Calculations on monoclinic Ta3NbPt [Cm] with r2SCAN+SOC (remark: doubtful: it includes the strain energy of another functional's geometry) yield an enthalpy of mixing ΔH_mix from the C2/m end members Nb4Pt and Ta4Pt of 7.082 meV atom⁻¹.